Computed values

Crystal  Case  Theory  Remark  Binding energy E_b of the chlorine 2p3/2 level with respect to the vacuum level of the surface without adsorbates (calibrated to one measured line) [eV]
pristine (-111) facet of m-HfO2  Cl atom (bonded to Cl) of intact adsorbed Cl2, coverage 0.76 per nm²  r2SCAN ΔSCF on r2SCAN+rVV10 geometries  its lab check passed, but had no case like this; at best metastable, as a reacted form is lower; less sure, as electrons probably drifted into a level that the hole pulls down  205.19